Simulation summary

We ran HISS on FeCo2Ni [I-4m2, #119] ((001) plane strained biaxially by +1.6%) (remark: doubtful: the cells may be in different spin or electronic states, so their differences needn't come from the stated change) and found that its magnetic moment per atom is 1.99 μB per atom.
We ran GGA-PBEsol on CoAlF6 [R-3] and found that its magnetic moment per atom is 0.50 μB per atom.
When Ti2Nb2CrN5 [R-3m] (R-3m order with 14% unlike pairs) is calculated with r²SCAN, the magnetic moment per atom is 0.23 μB per atom.
We ran PBEsol+SOC on LaNiO2 [P4/mmm, #123] (+0.8% [001] uniaxial strain) and found that its magnetic moment per atom is 0.03 μB per atom.
When nickel(II) perrhenate [P-3, #147] (↑↑ spin arrangement) is calculated with SCAN+rVV10, the magnetic moment per atom is 0.18 μB per atom.
We ran LDA on Cs3TiF6 [I4/mmm, #139] and found that its magnetic moment per atom is 0.10 μB per atom.
When MnPtCoAl [F-43m, #216] is calculated with LDA, the magnetic moment per atom is 1.24 μB per atom.
We ran r²SCAN on TiIr2Ni [I-4m2, #119] (in the TiCo2Ni lattice) and found that its magnetic moment per atom is 0.03 μB per atom.